First-principles data

Q: What does r²SCAN give for the point defect Va(Zr)^0 in tetragonal Zr5Os4Ag intermetallic in P4/mmm (Wyckoff site 2g, x = 0, y = 0, z = 0.39, zirconium-rich environment) (remark: ends as Ag on Zr's site beside a vacancy of Ag)?
A: The change in net magnetisation is 0.0 Bohr magnetons.